compound  symmetry  case  theory  remark  result
W  Im-3m  random distribution of F on the W sublattice, N_defects/N_sites = 6.0/100, static ions, directional average  PBEsol + Kubo-Greenwood  spin-orbit coupling, which is left out, would probably raise it; many defects may have changed form on relaxing  residual resistivity ρ0 69.9 μΩ cm; residual electrical resistivity normalized by defect concentration 12 μΩ cm per % of sites
Al  Fm-3m  random distribution of Cu on the Al sublattice, N_defects/N_sites = 12.0/100, static ions, directional average  PBEsol + Kubo-Greenwood  -  residual resistivity ρ0 6.6 μΩ cm; residual electrical resistivity normalized by defect concentration 0.55 μΩ cm per % of sites
PtAl2  Fm-3m  randomly placed Al atoms on Pt sites, 5.8 per 100 lattice sites, or 17% of the Pt sites, atoms at rest, averaged over directions  LDA + Kubo-Greenwood on PBEsol geometries  spin-orbit coupling, which is left out, would probably raise it  residual resistivity ρ0 16.0 μΩ cm; residual electrical resistivity normalized by defect concentration 2.8 μΩ cm per % of sites
Mo  Im-3m  random distribution of Sn on the Mo sublattice, N_defects/N_sites = 3.0/100, static ions, directional average  r2SCAN + Kubo-Greenwood on PBEsol geometries  -  residual resistivity ρ0 22.9 μΩ cm; residual electrical resistivity normalized by defect concentration 7.6 μΩ cm per % of sites
ZrSi2  Cmcm  randomly placed C atoms on Si sites, 5.9 per 100 lattice sites, or 9% of the Si sites, atoms at rest, averaged over directions  PBEsol + Kubo-Greenwood  -  residual resistivity ρ0 98.1 μΩ cm; residual electrical resistivity normalized by defect concentration 17 μΩ cm per % of sites
TiSi  Pnma  randomly distributed C interstitials, N_defects/N_sites = 6.2/100, static ions, directional average  LDA + Kubo-Greenwood on PBEsol geometries  not checked against measurements; may be somewhat high, as the method gives the perfect crystal a resistivity too; the host has few or slow carriers, so it may be off severalfold; the interstitials may not be on their most stable site  residual resistivity ρ0 130 μΩ cm; residual electrical resistivity normalized by defect concentration 21 μΩ cm per % of sites
Nb3Al  Pm-3n  site-exchange disorder, direction-averaged, atomic motion neglected, long-range order 0.00, ordered limit 1, random limit 0  PBEsol + Kubo-Greenwood  not checked against measurements  residual resistivity ρ0 110 μΩ cm
Ta  Im-3m  randomly placed Ni atoms on Ta sites, 3.0 per 100 lattice sites, atoms at rest, averaged over directions  PBEsol + Kubo-Greenwood  -  residual resistivity ρ0 11.3 μΩ cm; residual electrical resistivity normalized by defect concentration 3.8 μΩ cm per % of sites